Simulation summary

Calculations on the point defect V_Pd⁰ in Pd₂IrTe₆ (space group P-31m) (27-atom supercell) with HSE06 yield a near-Fermi-level density of states (DOS, window half-width ≈ 0.4 eV) of 0.280 states/eV per atom.

Calculations on Sc₄AsSbBi₂ (space group P2/m) with r2SCAN yield a near-Fermi-level density of states (DOS, window half-width ≈ 0.4 eV) of 0.195 states/eV per atom.